First-principles data

gaseous Nb(NEt2), name: (diethylamido)niobium by PBE0-D3(BJ)//ωB97X-D3(BJ) (remark: not checked against measurements) => vertical IE 6.07 eV, adiabatic ionization potential with rearrangement of the cation 5.69 eV, electron affinity at the fixed neutral geometry 0.29 eV, electron affinity E(optimized neutral) − E(optimized anion) 0.36 eV, vertical detachment energy of the anion 0.38 eV
gaseous SiMe2(OH)2, name: dihydroxydimethylsilane by B2GP-PLYP-D3(BJ)//ωB97X-D3(BJ) (remark: not checked against measurements) => vertical IE 10.59 eV, IE_ad 9.52 eV
gaseous SeO(OH)2, name: dihydroxooxoselenium by PBE0-D3(BJ)//ωB97X-D3(BJ) (remark: not checked against measurements) => vertical IE 10.77 eV, IE_ad 10.40 eV, EA_ad (anion is a loosely bound fragment complex) 1.84 eV, VDE (anion optimizes to a loose complex of fragments) 2.85 eV
gaseous Bi(vinyl)3, name: trivinylbismuth by ωB97M-V//ωB97X-D3(BJ) (remark: not checked against measurements) => vertical IE 8.44 eV, IE_ad 7.96 eV
gaseous Mo(PF3)2, name: bis(trifluorophosphine)molybdenum by PBE0-D3(BJ)//ωB97X-D3(BJ) (remark: not checked against measurements; a ground state's spin is unsure) => vertical IE 7.62 eV, IE_ad 6.74 eV, electron affinity at the fixed neutral geometry 1.34 eV, electron affinity E(optimized neutral) − E(optimized anion) 1.78 eV
gaseous Cu(dmap), name: (1-dimethylamino-2-propoxo)copper by r²SCAN-D4//ωB97X-D3(BJ) (remark: not checked against measurements; the double hybrid and the other functionals disagree) => vertical IE 6.87 eV
gaseous CuF(dmap), name: (1-dimethylamino-2-propoxo)fluorocopper by PBE0-D3(BJ)//ωB97X-D3(BJ) (remark: not checked against measurements) => vertical IE 8.61 eV, electron affinity E(optimized neutral) − E(optimized anion) 1.65 eV
gaseous La(NH2)3, name: triamidolanthanum by ωB97M-V//ωB97X-D3(BJ) (remark: not checked against measurements) => vertical IE 8.41 eV, IE_ad 7.63 eV, electron affinity E(optimized neutral) − E(optimized anion) 0.13 eV, vertical detachment energy of the anion 0.30 eV
gaseous WF6(SMe2), name: (dimethyl sulfide)hexafluorotungsten by ωB97M-V//ωB97X-D3(BJ) (remark: not checked against measurements) => vertical IE 10.49 eV, AIE (cation is a loosely bound fragment complex) 8.48 eV, electron affinity at the fixed neutral geometry 1.90 eV, EA_ad (anion is a loosely bound fragment complex) 3.33 eV
gaseous SiFI2, name: fluorodiiodosilyl radical by B2GP-PLYP-D3(BJ)//ωB97X-D3(BJ) (remark: not checked against measurements) => vertical IE 8.43 eV, electron affinity at the fixed neutral geometry 2.07 eV, electron affinity E(optimized neutral) − E(optimized anion) 3.03 eV, vertical detachment energy of the anion 3.55 eV
gaseous Ru(CO)2, name: dicarbonylruthenium by PBE0-D3(BJ)//ωB97X-D3(BJ) (remark: not checked against measurements) => vertical IE 7.56 eV, IE_ad 7.44 eV, electron affinity at the fixed neutral geometry 0.99 eV, electron affinity E(optimized neutral) − E(optimized anion) 1.37 eV, vertical detachment energy of the anion 1.97 eV
gaseous PO(OH)2, name: dihydroxooxophosphorus by CCSD(T)//ωB97X-D3(BJ) (remark: not checked against measurements) => vertical IE 9.43 eV, IE_ad 8.05 eV, electron affinity at the fixed neutral geometry 1.39 eV, electron affinity E(optimized neutral) − E(optimized anion) 2.41 eV, vertical detachment energy of the anion 3.33 eV
gaseous TaCl4(NHtBu), name: (tert-butylamido)tetrachlorotantalum by PBE0-D3(BJ)//ωB97X-D3(BJ) (remark: not checked against measurements) => vertical IE 9.60 eV, electron affinity at the fixed neutral geometry 1.75 eV, electron affinity E(optimized neutral) − E(optimized anion) 2.09 eV, vertical detachment energy of the anion 2.44 eV
gaseous BOF2, name: difluorooxoboron by CCSD(T)//ωB97X-D3(BJ) (remark: not checked against measurements) => vertical IE 14.05 eV, IE_ad 13.13 eV, electron affinity at the fixed neutral geometry 3.18 eV, electron affinity E(optimized neutral) − E(optimized anion) 3.72 eV, vertical detachment energy of the anion 4.38 eV
gaseous AsFCl, name: chlorofluoroarsenic by CCSD(T)//ωB97X-D3(BJ) (remark: not checked against measurements) => vertical IE 8.92 eV, IE_ad 8.78 eV, electron affinity at the fixed neutral geometry 1.26 eV, electron affinity E(optimized neutral) − E(optimized anion) 1.49 eV, vertical detachment energy of the anion 1.66 eV
gaseous SiH3(CF3), name: (trifluoromethyl)silane by PBE0-D3(BJ)//ωB97X-D3(BJ) (remark: not checked against measurements) => vertical IE 12.04 eV
gaseous AlH3(NH3), name: amminetrihydridoaluminium by r²SCAN-D4//ωB97X-D3(BJ) (remark: not checked against measurements) => vertical IE 9.66 eV, IE_ad 8.68 eV
gaseous InCl3(OMe2), name: trichloro(dimethyl ether)indium by B2GP-PLYP-D3(BJ)//ωB97X-D3(BJ) (remark: not checked against measurements) => vertical IE 11.13 eV, IE_ad 10.08 eV, electron affinity at the fixed neutral geometry 0.22 eV, electron affinity E(optimized neutral) − E(optimized anion) 1.50 eV, vertical detachment energy of the anion 2.70 eV
gaseous ZrCl3(NHMe), name: trichloro(methylamido)zirconium by ωB97M-V//ωB97X-D3(BJ) (remark: not checked against measurements) => vertical IE 9.75 eV, IE_ad 9.02 eV, electron affinity at the fixed neutral geometry 0.51 eV, electron affinity E(optimized neutral) − E(optimized anion) 1.06 eV, vertical detachment energy of the anion 1.62 eV
gaseous Rh(hfac)(cod), name: (1,5-cyclooctadiene)(hexafluoroacetylacetonato)rhodium by PBE0-D3(BJ)//ωB97X-D3(BJ) (remark: not checked against measurements) => vertical IE 7.65 eV, IE_ad 7.46 eV, electron affinity at the fixed neutral geometry 1.06 eV, electron affinity E(optimized neutral) − E(optimized anion) 1.50 eV, vertical detachment energy of the anion 1.84 eV
gaseous RuI2(CO), name: carbonyldiiodoruthenium by CCSD(T)//ωB97X-D3(BJ) (remark: not checked against measurements) => vertical IE 8.56 eV, electron affinity E(optimized neutral) − E(optimized anion) 3.39 eV
gaseous PbS2, name: lead disulfide by CCSD(T)//ωB97X-D3(BJ) (remark: not checked against measurements) => vertical IE 9.43 eV, IE_ad 9.43 eV, electron affinity at the fixed neutral geometry 1.18 eV, electron affinity E(optimized neutral) − E(optimized anion) 2.40 eV, vertical detachment energy of the anion 3.19 eV
gaseous CrO2F2, name: difluorodioxochromium by CCSD(T)//ωB97X-D3(BJ) (remark: not checked against measurements) => vertical IE 13.26 eV, IE_ad 12.81 eV
gaseous Se(NEtMe)(OH), name: (ethylmethylamido)(hydroxo)selenium by r²SCAN-D4//ωB97X-D3(BJ) (remark: not checked against measurements) => vertical IE 8.27 eV, electron affinity E(optimized neutral) − E(optimized anion) 0.50 eV, vertical detachment energy of the anion 1.87 eV
gaseous Mo(CO)5(N2), name: pentacarbonyl(dinitrogen)molybdenum by r²SCAN-D4//ωB97X-D3(BJ) => vertical IE 8.59 eV
gaseous IO2, name: iodine dioxide by B2GP-PLYP-D3(BJ)//ωB97X-D3(BJ) (remark: not checked against measurements) => vertical IE 10.55 eV, IE_ad 10.54 eV, electron affinity at the fixed neutral geometry 2.20 eV, electron affinity E(optimized neutral) − E(optimized anion) 2.44 eV, vertical detachment energy of the anion 2.43 eV
gaseous Ga(CH2tBu)Cl2, name: dichloro(neopentyl)gallium by ωB97M-V//ωB97X-D3(BJ) => vertical IE 10.34 eV
gaseous MnCp2, name: bis(cyclopentadienyl)manganese by B2GP-PLYP-D3(BJ)//ωB97X-D3(BJ) (remark: a ground state's spin is unsure) => vertical IE 5.78 eV
gaseous Al(SiH3), name: (silyl)aluminium by B2GP-PLYP-D3(BJ)//ωB97X-D3(BJ) (remark: not checked against measurements) => vertical IE 7.50 eV, IE_ad 7.26 eV, electron affinity at the fixed neutral geometry 0.54 eV, electron affinity E(optimized neutral) − E(optimized anion) 0.63 eV, vertical detachment energy of the anion 0.67 eV
gaseous BF(OH2), name: aquafluoroboron by r²SCAN-D4//ωB97X-D3(BJ) (remark: not checked against measurements; the neutral has a lower form) => vertical IE 9.97 eV, IE_ad 7.58 eV, EA_ad (anion is a loosely bound fragment complex) 2.75 eV
gaseous RuF3(OH), name: trifluoro(hydroxo)ruthenium by B2GP-PLYP-D3(BJ)//ωB97X-D3(BJ) (remark: not checked against measurements; a ground state's spin is unsure) => vertical IE 12.08 eV, IE_ad 10.39 eV, electron affinity at the fixed neutral geometry 3.63 eV, electron affinity E(optimized neutral) − E(optimized anion) 3.97 eV
gaseous SiF3O, name: trifluorosiloxy radical by B2GP-PLYP-D3(BJ)//ωB97X-D3(BJ) (remark: not checked against measurements) => vertical IE 13.74 eV, electron affinity at the fixed neutral geometry 3.69 eV, electron affinity E(optimized neutral) − E(optimized anion) 4.43 eV, vertical detachment energy of the anion 5.21 eV